First-principles data

With r2SCAN, we obtain for diffusion of the pair of substitutional Al and a vacancy on Ta sites along the (10-13) twin boundary in WC-type TaN (remark: not checked against measurements; not relaxed in its magnetic state) a minimum migration barrier over directions, relative to the bulk value of -0.88 eV and a migration barrier in the easiest direction minus the bulk's, plus the segregation energy of -3.73 eV.
Calculations on diffusion of the Al self-interstitial along the coincidence interface of RuAl(110) with O-terminated α-quartz SiO2(0001) (commensurate 10:6 interface supercell, rotated 0°, SiO₂ strained 1.1%/-1%) with r2SCAN (remark: this method missed its lab check; an idealized interface; the host has moments that may be an artifact; not relaxed in its magnetic state; the defect's lowest form includes an antisite, and might come apart; a path might leave an antisite behind; the interface was relaxed in a higher electronic state) yield a minimum migration barrier over directions, relative to the bulk value of 1.32 eV and a migration barrier in the easiest direction minus the bulk's, plus the segregation energy of -4.06 eV.
With PBEsol, we obtain for diffusion of the interstitial B along the Σ5 (310)[001] symmetric tilt grain boundary in fluorite CoSi2 (remark: not checked against measurements; a path might leave an antisite behind; the defect's lowest form includes an antisite, and might come apart; some host atoms leave their sites in the lowest form) a minimum migration barrier over directions, relative to the bulk value of -0.75 eV and a migration barrier in the easiest direction minus the bulk's, plus the segregation energy of -1.63 eV.